When an O atom (bonded to 1 In and 2 Ga; 2.88 Å from the defect) at an O vacancy holding two H (charge 0; as two H on metals; the missing O was bonded to 2 Ga and 1 Zn; nearest metals Ga at 1.7 Å, Zn at 2.6 Å, Ga at 2.6 Å, Ga at 3.1 Å and Ga at 3.1 Å) in amorphous mixed oxide of indium, gallium and zinc in the atomic proportions 1:2:1 is calculated with r²SCAN (remark: not checked against measurements; a learned potential made the glass; includes a lasting rearrangement of the glass; with the core hole its sign may differ), the initial-state O 1s binding-energy shift (relative to its element's mean in the defect-free film) is 0.25 eV and the initial-state O 1s binding-energy shift (relative to the same atom without the defect) is 0.47 eV. We ran PBEsol ΔSCF on r²SCAN+rVV10 geometries on a Ta atom (in C8H24N4Ta; bonded to 4 N, and to 2 O of the surface) of the adsorbed product of the step O-H* + Ta(NMe2)5 → O-Ta(NMe2)4* + HNMe2 on OH-terminated m-HfO2(-111) (terminal OH: 2.3 nm⁻², bridging OH: 2.3 nm⁻²) (coverage 0.76 per nm²) (remark: its lab check passed, but had no case like this; its calibration, in a metal, may not carry over; the product may have lower forms; less sure for a transition metal in a compound) and found that its core-level Ta 4f7/2 binding energy (from the vacuum level of the adsorbate-free surface, calibrated to one measured line) is 29.61 eV. When the reaction Zn-O-H* + LaCp3 → Zn-O-La(C5H5)2* + CpH (next cycle's ligand exchange; following O-H* + ZnMe2 → O-ZnMe* + CH4 and then O-ZnMe* + H2O → O-Zn(OH)* + CH4; the grafted Zn is bonded to one O and one OH of the surface) on (101) face of α-cristobalite (SiO2) bearing 4.9 single silanols (≡Si–OH) per square nanometre (1.63 nm² cell) is calculated with r²SCAN+rVV10 (remark: other bonds change too), the change in the cell's outward dipole (at the transition state, from the surface before the step) is 0.76 e Å, the highest occupied level of the slab (after the step, with any gaseous product gone, relative to vacuum) is -5.73 eV, the lowest unoccupied level of the slab (after the step, with any gaseous product gone, relative to vacuum) is -1.73 eV and the change in the cell's outward dipole (after the step, with any gaseous product gone, from the surface before the step) is 0.49 e Å. We ran HISS on a Re-on-Ga substitution (ReGa) in monoclinic gallia (on the Ga site with 4 O neighbours at a mean 1.84 Å, net spin 0 μB at charge +4 and 1 μB at charge +3, in a metastable form at charge +3) (remark: this method missed its lab check) and found that its transition level above valence band (+4/+3) is 1.45 eV and its transition level below conduction band (+4/+3) is 3.94 eV. We ran RPBE on rescaled rev-vdW-DF2 geometries on Ti in place of one Ru atom 2.3 Å below the Ru(10-11) surface (remark: the same calculation in rev-vdW-DF2 missed its lab check on pure metals) and found that its substitution energy (Ti taken from solid Ti, Ru returned to solid Ru) is -1.30 eV and its segregation energy (from the like site 4.4 Å deep, negative if this site is favored) is -0.26 eV. When the Fe–N complex (Fe_Ga–N_i) in wurtzite gallium(III) nitride in P63mc, No. 186 (charge +1, spin 5/2, about C1 symmetry, nucleus: Ga with 4 N at 1.89 to 1.91 Å, 3.63 Å from the atom with the most spin) is calculated with r²SCAN on HSE06 geometries (remark: a state with opposed spins is lower; not HSE06's ground state; the isotropic part lacks core polarization; in a test radical the isotropic part was over 25% off the all-electron value), the isotropic ⁶⁹Ga hyperfine coupling a is -10.1 MHz and the axial ⁶⁹Ga hyperfine coupling b (A∥ = a + 2b) is -1.12 MHz. We ran r²SCAN molecular dynamics on the recoil ejection of MoH from the surface of (110) surface of molybdenum, initially bare, with 4.8 hydrogen atoms added per square nanometer (kick along the outward normal to the group MoH as a whole with ligands that it shared with its neighbours, which has 10 Mo-Mo, 1 Mo-H and 2 H-Mo bonds to the surface and whose Mo lies 1.10 Å below the highest atom, 0.84 nm² cell at 0 K) (remark: this method missed its lab check on differences between elements' cohesive energies; it passes close to another atom) and found that its threshold recoil energy (at which the Mo leaves as Mo) is 7.75 eV. When the reaction Pt(MeCp)(CH3)3(g) + 4 chd(g) → Pt(s) + MeCpH(g) + 4 C6H6(g) + 2 H2(g) + 3 CH4(g) (MeCpH: 1-methylcyclopentadiene, chd: 1,3-cyclohexadiene) is calculated with RPBE//rev-vdW-DF2 (remark: this method missed its lab check, putting depositions too far uphill), the electronic reaction energy is -4.66 eV, the reaction free energy with each gas at 1 bar (200 °C) is -8.02 eV, the reaction free energy with each gas at 1 bar (300 °C) is -8.59 eV and the reaction free energy with each gas at 1 bar (400 °C) is -9.17 eV. When the mono-pyridine adduct W(CO)4(py) dissociating in the gas phase to W(CO)4 and free pyridine (py: pyridine) is calculated with B2GP-PLYP-D3(BJ)//ωB97X-D3(BJ) (remark: not checked against measurements), the bond dissociation energy at 0 K is 1.95 eV. When W_n (n = 4) on bare rutile-phase TiO2(110) (lowest form found, unreacted with the surface) is calculated with GGA-PBEsol (remark: the same calculation in r2SCAN+rVV10 missed its lab check; depends on the slab's thickness), the energy per atom relative to the bulk metal is 2.72 eV and the binding energy per atom against free atoms (positive if bound) is 6.43 eV. When an O atom (bonded to 2 In, 1 Ga and 1 Zn; 2.49 Å from the defect) at an O vacancy with one H 3.5 Å away (charge -1; as H on metal; the missing O was bonded to 1 In, 1 Ga and 1 Zn; the metals nearest to the vacant site are Zn at 1.7 Å, In at 1.9 Å, In at 2.4 Å, Zn at 3.3 Å and In at 3.4 Å) in amorphous mixed oxide of indium, gallium and zinc in the atomic proportions 2:1:2 is calculated with r²SCAN (remark: not checked against measurements; a learned potential made the glass; it may ionize in a larger cell; metals trap two of the electrons, and in HSE06 such forms are almost never as stable as charge +1; without the cell's charged background, about 0.2 eV higher per unit of positive charge; with the core hole its sign may differ), the initial-state O 1s binding-energy shift (relative to its element's mean in the defect-free film) is 0.80 eV and the initial-state O 1s binding-energy shift (relative to the same atom without the defect) is 0.12 eV. We ran r²SCAN on Bi migration by the vacancy mechanism in ZrB2 in P6/mmm (on Zr's site, paired with a vacancy of Zr) (remark: not checked against measurements; an upper bound; activation energies built on it missed their lab check) and found that its migration barrier (within the (001) plane) is 5.29 eV, its upper bound on the migration barrier (in all three dimensions) is 8.34 eV and its top of the highest hop in which the guest moves (above the lowest guest-vacancy pair) is 1.08 eV. When a C atom (in CF2; bonded to 2 F, and to 2 Si of the surface) of reacted CF2 (inserted into a surface Si-Si bond) on 2×1-reconstructed Si(100) slab with both atoms of every dimer singly F-terminated (coverage 0.85 per nm²) is calculated with r²SCAN on r²SCAN+rVV10 geometries (remark: other products may be lower), the Bader charge of C (ground state) is -0.05 e, the Bader charge of C (with the core hole, counting its charge) is -0.28 e and the adsorbate's gain of Bader electrons with the core hole (which overstates the charge transfer) is 0.50. We ran DD-PBE0 on HSE06 geometries on Y on Al's site next to Y on Al's site in α-Al2O3 in R-3c (charge +1, spin 1/2, about C1 symmetry, nucleus: Al with 6 O at 1.82 to 2.01 Å, 2.01 Å from the atom with the most spin) (remark: the isotropic part lacks core polarization) and found that its isotropic ²⁷Al hyperfine coupling a is -12.9 MHz and its axial ²⁷Al hyperfine coupling b (A∥ = a + 2b) is 2.12 MHz. We ran r²SCAN with HSE06 band edges on an interstitial Ni atom (Ni_i) in zinc-blende ZnS in F-43m, No. 216 (remark: a lower state may be missing; less sure for a partly filled d or f shell; the host's gap may be too narrow) and found that its transition level above valence band (+2/+1) is 0.60 eV, its transition level below conduction band (+2/+1) is 2.77 eV, its transition level above valence band (+1/0) is 1.68 eV and its transition level below conduction band (+1/0) is 1.69 eV. When the B–N complex (BGe–NGe) in diamond-cubic germanium in Fd-3m, No. 227 (at the measured lattice, charge 0, C3v symmetry, local vibrational mode: the highest of 3, 2-fold degenerate) is calculated with GGA-PBEsol, the harmonic wavenumber (64-site cell, one k-point) is 633 cm-1.